DFT results

Formula  Method  Remark  Adsorption energy relative to the free atom (negative = bound) [eV]
Nb adatom on bare InP(110)  GGA-PBEsol  the same calculation in r2SCAN+rVV10 missed its lab check on metal adatoms; the adatom is only metastable, as it can enter the surface; the adatom is metastable, as it's lower once it enters or rearranges the surface; it lies within the top layers, so is no ordinary adatom  -5.419
a single Mn adatom on Rh(111)  RPBE  the same calculation in r2SCAN+rVV10 missed its lab check on metal adatoms  -3.054
isolated W adatom on Cu(111) with 25% Ti in the top layer  r²SCAN+rVV10  this method missed its lab check on metal adatoms; the adatom is metastable, as it's lower once it enters or rearranges the surface; the added element's arrangement is assumed  -3.844
a single Pt adatom on monolayer 1T-HfS2  GGA-PBEsol  the same calculation in r2SCAN+rVV10 missed its lab check on metal adatoms  -5.355